Computed values

MACE-MPA-0 (machine-learned potential) gives a neutral Zn self-interstitial (Zn_i) in ordered Zn0.5Cd0.5In2O4 [#216] (pure-element reservoirs, 28-atom supercell) an E_f of 2.3 eV.
revPBE+D3(BJ) gives neutral antisite Ga on the In sublattice (Ga_In) in ordered In0.25Ga0.75Sb [#115] (pure-element reservoirs, 32-atom supercell) (remark: doubtful: it includes the strain energy of another functional's geometry) an E_f of -0.2 eV.